Calculated properties

HfZrVSe6, sheet / MACE-MPA-0 (machine-learned potential) / alloy formation energy referenced to the corresponding Hf2VSe6 and Zr2VSe6 sheets 0.976 meV per atom